formula	case	theory	remark	substitutional niobium–iridium vacancy pair energy relative to the most stable niobium state there [eV]
Nb diffusion along the coincidence interface of Ir(111) with Ti-terminated TiN(111)	matched at 16:13 surface cells, rotated by 13.9°, TiN strained by 0.8% and 0.8%	r²SCAN	this method missed its lab check; an idealized interface; metastable, as the host can rebuild around the defect	0.93